According to PBEsol ΔSCF on r2SCAN+rVV10 geometries, a surface Rh atom (bonded to 9 Rh, and to F of the adsorbate; 0.1 Å above the adsorbate-free surface's top heavy atom; one of 4 alike) beside intact adsorbed MoF6 on adsorbate-free Rh (111) facet (coverage = 1.01/nm2) (remark: its lab check passed, but had no case like this) has a Rh 3d5/2 core-level binding energy relative to EF (calibrated against one experimental peak) of 306.92 eV and a XPS chemical shift of Rh 3d5/2 from the substrate component of -0.30 eV.

At the RPBE//rev-vdW-DF2 level, CH₃C(CH)CH₂* on Al-terminated Al₃Ta(110) (remark: the same calculation in rev-vdW-DF2 missed its lab check) shows an energy of formation from CH₄(g) and H₂(g) of 4.87 eV.

At the ωB97X-D3(BJ) level, gaseous SiEt(OMe) (name: ethyl(methoxo)silicon) shows a Si partial atomic charge (Hirshfeld) of 0.23 e, a Hirshfeld (stockholder) charge of the coordinated ethyl group of -0.10 e and a net Hirshfeld charge on the methoxide ligand of -0.13 e.

According to r2SCAN, a Zn atom (bonded to 3 O; to 4 O without the defect; 2.37 Å from the defect) at an O vacancy holding one H (charge +1; as H on metal; the missing O was bonded to 1 In, 1 Ga and 1 Zn; nearest metals Ga at 1.8 Å, In at 2.1 Å, Zn at 2.4 Å, In at 3.2 Å and Zn at 3.3 Å) in amorphous multicomponent oxide with In, Ga and Zn cations in a mole ratio of 4:2:3 (remark: such values missed their lab check; a learned potential made the glass) has a ⁶⁷Zn NQCC (C_Q) of 53.1 MHz and a quadrupolar asymmetry parameter ηQ of 0.08.